When Ag4Ru5 (I4/mmm, #139) is calculated with DFT-r2SCAN, the ΔH_f is 0.2 eV per atom.
When Sb5GaP5As (Pmm2, #25) is calculated with DFT (LDA) (remark: doubtful: it includes the strain energy of another functional's geometry), the ΔH_f is 0.3 eV per atom.